DFT results

trigonal ordered Cs0.5Li1.5S (P-3m1, #164), -1% biaxial strain in the (0001) plane
functional: PBE
hole effective mass mh* harmonically averaged over directions: 2.614 m_0